{"compound": "isolated neutral Br–Lu diatomic system", "system": "lowest electronic state found, head-on collision, vs. center-of-mass energy", "method": "scalar-relativistic r2SCAN", "remark": "not checked against measurements", "distance of closest approach (at 1 eV) [Å]": 1.864, "distance of closest approach (at 3 eV) [Å]": 1.801, "distance of closest approach (at 10 eV) [Å]": 1.654, "distance of closest approach (at 30 eV) [Å]": 1.442, "distance of closest approach (at 100 eV) [Å]": 1.158, "distance of closest approach (at 300 eV) [Å]": 0.910}